Simulation summary

formula  space group  system  functional  calculated band-gap energy [eV]
C8H8N2O2  C2/c  at 3 GPa  r2SCAN+D3(BJ)  2.48